Simulation summary

Crystal & Space group & System & Functional & Average volume per atom [Å^3/atom] \\
\hline
Sr2H4SeS3 & Cm & -3% uniaxial strain along [001] & rVV10 & 22.3 \\